DFT results

monoclinic BiLi2S4Sc (space group C2/m), (0 1 0) face, slab thickness = 5.7 Å by GGA-PBE -> E_vac − E_CBM 4.26 eV
hexagonal FeInO3 (space group P6_3/mmc), neutral missing Fe atom, 30-atom host supercell by DFT-LDA -> mean outward displacement of first-shell atoms from the defect site 0.259 Å, maximum atomic displacement in the host lattice 0.361 Å
PbLi2Sn (space group Fm-3m), (110) surface, 7.4 Å film by PET-OMat-S (machine-learned potential) -> surface energy per unit area 0.49 J m-2
4H-BaO3Ru, neutral missing Ba atom (site 2 of 2), 40-atom host supercell by r²SCAN (remark: doubtful) -> near-Fermi-level density of states (DOS, window half-width ≈ 0.4 eV) 0.579 states/eV per atom